Simulation summary

Task: estimate the PBE result for the (010) surface of TaNbAsP [Imm2] (5.1 Å film).
Answer: mean nearest-neighbour (NN) spacing 2.520 Å, height difference between the highest and lowest nuclei in the film 3.422 Å and shortest interatomic distance 2.462 Å

Task: estimate the PBE result for ordered Ge<sub>0.5</sub>Sn<sub>0.5</sub>O<sub>2</sub>(001) [P2<sub>1</sub>/c] (5.1 Å film).
Answer: mean nearest-neighbour (NN) spacing 1.858 Å, height difference between the highest and lowest nuclei in the film 4.375 Å and shortest interatomic distance 1.781 Å

Task: estimate the PBEsol result for CsCl-type ZnTi(110) (6.6 Å film).
Answer: mean nearest-neighbour (NN) spacing 2.658 Å, height difference between the highest and lowest nuclei in the film 4.495 Å and shortest interatomic distance 2.630 Å

Task: estimate the PBEsol result for the (110) surface of B2 RuTi [Pm-3m] (8.6 Å film).
Answer: mean nearest-neighbour (NN) spacing 2.577 Å, height difference between the highest and lowest nuclei in the film 6.474 Å and shortest interatomic distance 2.513 Å

Q: What does PBEsol give for the (11-20) surface of MoP [P-6m2] (11.2 Å film)?
A: The mean nearest-neighbour (NN) spacing is 2.409 Å, the height difference between the highest and lowest nuclei in the film is 9.899 Å and the shortest interatomic distance is 2.359 Å.

Task: estimate the PBEsol result for a (010)-cut slab of ordered Ta<sub>0.5</sub>Nb<sub>0.5</sub> (about 14 Å thick ({110} on the underlying cubic axes), with V for the outermost Nb).
Answer: mean nearest-neighbour (NN) spacing 2.713 Å, distance between the outermost atomic planes 11.37 Å and nearest-neighbor distance between a substituted site and the rest of the film 2.578 Å

Task: estimate the r2SCAN result for ordered ZnSe<sub>0.5</sub>Te<sub>0.5</sub>(11-20) [R3m] (4.1 Å film).
Answer: mean nearest-neighbour (NN) spacing 2.430 Å, height difference between the highest and lowest nuclei in the film 2.763 Å and shortest interatomic distance 2.376 Å

Task: estimate the PBE+D3(BJ) result for a two-dimensional (2D) nanosheet of ordered GaSe<sub>0.5</sub>S<sub>0.5</sub> [P-3m1] (3 layers).
Answer: mean nearest-neighbour (NN) spacing 2.408 Å, distance between the outermost atomic planes 20.38 Å and average spacing between adjacent layers 7.831 Å

Q: What does PBEsol give for the (010) surface of Ta2WCN2 [Amm2] (17.5 Å film)?
A: The mean nearest-neighbour (NN) spacing is 2.169 Å, the height difference between the highest and lowest nuclei in the film is 15.91 Å and the shortest interatomic distance is 2.077 Å.

Task: estimate the PBEsol result for Al<sub>3</sub>Au<sub>3</sub>Ni<sub>2</sub>(110) [P4mm] (11.5 Å film).
Answer: mean nearest-neighbour (NN) spacing 2.537 Å, height difference between the highest and lowest nuclei in the film 9.515 Å and shortest interatomic distance 2.354 Å

Task: estimate the PBE result for GaW<sub>4</sub>S<sub>8</sub>(001) [F-43m] (14.7 Å film).
Answer: mean nearest-neighbour (NN) spacing 2.339 Å, height difference between the highest and lowest nuclei in the film 12.58 Å and shortest interatomic distance 2.295 Å

Task: estimate the PBE result for ordered CdS<sub>0.6</sub>Se<sub>0.4</sub>(010) [Cm] (6.4 Å film).
Answer: mean nearest-neighbour (NN) spacing 2.534 Å, height difference between the highest and lowest nuclei in the film 4.715 Å and shortest interatomic distance 2.482 Å